First-principles data

According to r2SCAN on HSE06 geometries, the O vacancy in α-quartz germanium dioxide (charge +1, spin 1/2, about C1 symmetry, nucleus: Ge with 4 O at 1.70 to 1.92 Å, part of the defect, 4.39 Å from the atom with the most spin) (remark: this charge is never the stable one; the isotropic part lacks core polarization) has an isotropic ⁷³Ge hyperfine coupling a of -0.26 MHz and an axial ⁷³Ge hyperfine coupling b (A∥ = a + 2b) of -0.04 MHz. According to transition-state theory on RPBE, an isolated Co adatom on Co(0001) with 0.25 ML of Ge substituted into the surface layer (remark: not checked against measurements; the added element's arrangement is assumed; the prefactor is assumed, and may be tenfold off) has a rate per path of exchange with a surface atom (25 °C) of 0.00066 s⁻¹, a rate per path of exchange with a surface atom (100 °C) of 0.86 s⁻¹, a rate per path of exchange with a surface atom (250 °C) of 3100 s⁻¹ and a rate per path of exchange with a surface atom (400 °C) of 290000 s⁻¹. According to ωB97M-V//r2SCAN+rVV10, the reaction O-H* + (O)2AlEt* → (O)3Al* + C2H6 (later ligand exchange; following O-H* + AlEt3 → O-AlEt2* + C2H6 and then O-H* + O-AlEt2* → (O)2AlEt* + C2H6; the grafted Al is bonded to one Al, two O and one OH of the surface) on α-phase Al$_2$O$_3$(0001) surface after hydroxylation, with an areal density of bridging OH of 15.3 nm⁻² (slab model with a 1.37 nm² lateral cell) (remark: not checked against measurements) has a reaction energy (to the separated products) of 1.81 eV and a reaction energy (to the separated products, at the best site found) of 1.38 eV. According to hybrid DFT (HSE06), Cu on the Si site in alpha-quartz silica (energetically preferred configuration in each charge state) (remark: the supercell may bias an open shell's anisotropy; not checked against measurements) has a transition level above the valence band top at a hydrostatic volume change of -1.5% (-1/-2) of 4.343 eV, a transition level above the valence band top at a hydrostatic volume change of +1.5% (-1/-2) of 4.313 eV, a transition level above the valence band top at -2% biaxial strain in the (001) plane (-1/-2) of 4.348 eV, a transition level above the valence band top at +2% biaxial strain in the (001) plane (-1/-2) of 4.306 eV, a transition level above the valence band top at -1% strain under uniaxial stress along [100] in the most favourable orientation (-1/-2) of 4.330 eV and a transition level above the valence band top at +1% strain under uniaxial stress along [100] in the most favourable orientation (-1/-2) of 4.313 eV. According to DFT (r2SCAN), Pca2₁ ZrO$_2$ with 6.25% Sc on cation sites, compensated by vacancies on 1.56% of O sites (film orientation (111), biaxial strain 0%, one Zr$_{30}$Sc$_2$O$_{63}$ SQS, switching path: uniform, via tetragonal) (remark: the same calculation in r2SCAN+rVV10 missed its lab check; real films switch at far lower fields) has an intrinsic coercive field from the path's steepest slope (forward) of 8.7 MV/cm and an intrinsic coercive field from the path's steepest slope (backward) of 7.7 MV/cm. According to r2SCAN+rVV10, the reaction Si-O + H2O → Si-OH + H-O of one molecule with one Si-O bond in amorphous MgSiO3 (at one 1.6 Å bond picked for a low transition state, with the attacked Si bonded to 4 O, and the leaving O to 1 Si and 3 Mg at angles of 116°, 118° and 139° to the bond, with the molecule beside it, before it reacts) (remark: a learned potential made the glass; other bonds change too) has a Bader charge of the attacked Si of 3.22 e, a Bader charge of the leaving O of -1.64 e, a Bader charge of the molecule's O of -1.37 e and a Bader charge of the transferred H of 0.66 e. According to r2SCAN-D4//ωB97X-D3(BJ), the gas-phase dissociative ionization e⁻ + InMe2(OCH2CF3) → InMe(OCH2CF3)⁺ + CH3 + 2 e⁻ (remark: not checked against measurements) has a thermochemical threshold energy at 0 K of 9.02 eV. According to DFT (r2SCAN), an In atom (bonded to 5 O; 2.89 Å from the defect) at interstitial H (charge +1; as a hydroxyl; nearest metals Zn at 2.3 Å, In at 2.6 Å, In at 2.7 Å, In at 2.8 Å and In at 2.9 Å) in amorphous In-Ga-Zn-O (In:Ga:Zn = 5:1:3) (remark: such values missed their lab check, which had only other elements; a learned potential made the glass) has a quadrupole coupling C_Q of ¹¹⁵In of -191 MHz and a field-gradient asymmetry η of 0.84. According to RPBE ΔSCF on r2SCAN+rVV10 geometries, a surface Ta atom (bonded to H and 5 N; 0.5 Å below the adsorbate-free surface's top heavy atom) beside reacted HBr (split into Br (on Ta) and H (on Ta)) on clean, distorted cubic TaN(100) surface (surface coverage 0.65 nm⁻²) (remark: its lab check passed, but had no case like this; the thin slab distorts; the surface is metastable, as it has a lower form; the slab is probably too thin, so it may be 0.4 eV off; other products may be lower) has a core-level Ta 4f7/2 binding-energy shift (relative to the substrate's own line) of -0.28 eV. According to ωB97M-V//ωB97X-D3(BJ), the gas-phase ion-pair formation e⁻ + TiF4(SMe2) → TiF3(SMe2)⁺ + F⁻ + e⁻ (remark: not checked against measurements) has a thermochemical threshold energy at 0 K of 9.06 eV. According to ωB97M(2)//PBE0-D3(BJ), gaseous CoCl2(C2H4) has an energy of the broken-symmetry doublet relative to the quartet of 35.5 kJ/mol. According to HISS, Mn on the Ga site in wurtzite gallium nitride (P6$_3$mc, hexagonal) (overall spin moment 4 μB when the defect charge is 0, 5 μB when it is -1) (remark: such barriers missed their lab check, and real ones can be far lower) has a classical capture barrier from the configuration-coordinate curves (electron capture at charge 0) of 0.72 eV, a Marcus capture barrier (electron capture at charge 0) of 0.86 eV, a classical capture barrier from the configuration-coordinate curves (hole capture at charge -1) of 0.53 eV and a Marcus capture barrier (hole capture at charge -1) of 0.28 eV.